{"formula": "Ti2ZrHfO8", "sg": "Pmm2", "case": "neutral interstitial oxygen (O(i)), 48-atom cell, from the pure elements", "xc": "RPBE", "remark": "doubtful: it includes the strain energy of another functional's geometry", "energy of formation [eV]": 1.12}
{"formula": "HgZnSeTe", "sg": "R3m", "case": "neutral mercury vacancy (VHg), 28-atom cell, from the pure elements", "xc": "revPBE+D3(BJ)", "remark": "doubtful: it includes the strain energy of another functional's geometry", "energy of formation [eV]": 1.09}
{"formula": "Al3NiPtIr", "sg": "P4mm", "case": "neutral aluminum vacancy (VAl) (next to 6 Al, 4 Ir and 4 Ni), 24-atom cell, from the pure elements", "xc": "DFT-PBEsol", "remark": "doubtful", "energy of formation [eV]": 2.69}
{"formula": "CsRbOs4O12", "sg": "I-4m2", "case": "neutral Os vacancy, 36-atom cell, from the pure elements", "xc": "MACE-MPA-0 (machine-learned potential)", "energy of formation [eV]": 2.95}
{"formula": "TaHfCN", "sg": "P1", "case": "neutral tantalum vacancy (VTa) (site 2 of 3), 24-atom cell, from the pure elements", "xc": "r2SCAN+SOC", "remark": "doubtful: it includes the strain energy of another functional's geometry", "energy of formation [eV]": 4.76}
{"formula": "ZrHf3O8", "sg": "P2/m", "case": "neutral zirconium-on-hafnium antisite defect (ZrHf) (site 2 of 2), 24-atom cell, from the pure elements", "xc": "DFT-PBE", "remark": "doubtful", "energy of formation [eV]": 0.40}
{"formula": "SnTiS3Se", "sg": "P3m1", "case": "neutral sulfur-on-tin antisite defect (SSn), 24-atom cell, from the pure elements", "xc": "DFT (r2SCAN)", "remark": "doubtful: it includes the strain energy of another functional's geometry", "energy of formation [eV]": 3.09}
{"formula": "MoWTe4", "sg": "P-6m2", "case": "neutral tellurium vacancy (VTe) (next to 3 Mo), 24-atom cell, from the pure elements", "xc": "PET-OMAD-S (machine-learned potential)", "remark": "doubtful: it includes the strain energy of another functional's geometry", "energy of formation [eV]": 2.90}
{"formula": "HfSnO4", "sg": "Cmmm", "case": "neutral Hf-on-Sn antisite, 24-atom cell, from the pure elements", "xc": "MACE-MPA-0 (machine-learned potential)", "energy of formation [eV]": -5.58}
{"formula": "Al5Ga2", "sg": "R-3m", "case": "neutral interstitial gallium (Ga(i)), 28-atom cell, Ga-rich", "xc": "DFT-PBE", "energy of formation [eV]": 1.55}
{"formula": "γ-MoC", "case": "neutral molybdenum vacancy (VMo), 36-atom cell, Mo-rich", "xc": "PET-OMAD-S (machine-learned potential)", "energy of formation [eV]": 5.24}
{"formula": "In4CuAg", "sg": "I422", "case": "neutral silver vacancy (VAg), 24-atom cell, from the pure elements", "xc": "r2SCAN+SOC", "remark": "doubtful: it includes the strain energy of another functional's geometry", "energy of formation [eV]": 0.29}
{"formula": "CdI2-type FeI2", "case": "neutral iron vacancy (VFe), 24-atom cell, I-rich", "xc": "optB88-vdW", "remark": "doubtful: it includes the strain energy of another functional's geometry", "energy of formation [eV]": -1.77}
{"formula": "Ta2ZrC3", "sg": "P-3m1", "case": "neutral zirconium vacancy (VZr), 24-atom cell, from the pure elements", "xc": "DFT (r2SCAN)", "energy of formation [eV]": 5.93}
{"formula": "Si4GeC3", "sg": "P-43m", "case": "neutral interstitial germanium (Ge(i)), 32-atom cell, from the pure elements", "xc": "DFT-PBE", "remark": "doubtful: it includes the strain energy of another functional's geometry", "energy of formation [eV]": 3.64}
{"formula": "GeSi2N4", "sg": "R3m", "case": "neutral germanium-on-silicon antisite defect (GeSi) (6-fold site), 28-atom cell, from the pure elements", "xc": "RPBE", "remark": "doubtful: it includes the strain energy of another functional's geometry", "energy of formation [eV]": 3.29}
{"formula": "AlIn2N3", "sg": "P3m1", "case": "neutral indium vacancy (VIn) (site 3 of 4), 36-atom cell, from the pure elements", "xc": "PBEsol+D3", "remark": "doubtful: it includes the strain energy of another functional's geometry", "energy of formation [eV]": 6.60}
{"formula": "Sn3HfO8", "sg": "C2/m", "case": "neutral oxygen vacancy (VO) (site 3 of 3), 36-atom cell, from the pure elements", "xc": "SevenNet-l3i5 (machine-learned potential)", "energy of formation [eV]": 4.41}
{"formula": "PtHfSi", "sg": "Pnma", "case": "neutral silicon-on-platinum antisite defect (SiPt), 24-atom cell, from the pure elements", "xc": "LAK", "remark": "doubtful: it includes the strain energy of another functional's geometry", "energy of formation [eV]": 2.75}
{"formula": "Hg2ZnTe3", "sg": "C2", "case": "neutral Hg vacancy, under -2% of biaxial strain in the (100) plane (on the ordered crystal's own axes), 24-atom cell, from the pure elements", "xc": "DFT-PBEsol", "energy of formation [eV]": 1.13}
{"formula": "MgZnSSe", "sg": "P3m1", "case": "neutral Se vacancy (site 4 of 4), 48-atom cell, from the pure elements", "xc": "SevenNet-0+D3(BJ) (machine-learned potential)", "energy of formation [eV]": 3.84}
{"formula": "CoIrTi2", "sg": "P4/mmm", "case": "neutral cobalt vacancy (VCo), 32-atom cell, from the pure elements", "xc": "DFT-PBE", "energy of formation [eV]": 1.31}
{"formula": "WC-type TaAs", "case": "neutral boron interstitial (B(i)), 36-atom cell, As-rich", "xc": "DFT-PBEsol", "energy of formation [eV]": 2.05}
{"formula": "Si3GeO8", "sg": "Cmmm", "case": "neutral silicon vacancy (VSi) (site 1 of 2), 24-atom cell, from the pure elements", "xc": "DFT-PBE", "energy of formation [eV]": 13.44}